DFT results

formula, case, method, remark, harmonic wavenumber (intensity-weighted mean) [cm-1]
(101)-oriented alpha-cristobalite SiO2 with 4.9 Q3 Si-OH surface sites per nm², "band of the C-C stretch of CH bonded to two C and Ru (mixed with the bend of CH bonded to two C and Ru; the lower in wavenumber of 2 such; 2 modes per cell) at the reacting site before the step O-Ru(EtCp)* + N2H4 → O-Ru(NHNH2)* + EtCpH (earlier: Ru(EtCp)(dmpd) binds at O-H and loses dmpd as Hdmpd; dmpd = 2,4-dimethylpentadienyl), computational cell 1.6 nm² in area", PBEsol, such values missed their lab check in r2SCAN+rVV10; another conformer than in r2SCAN+rVV10, 1359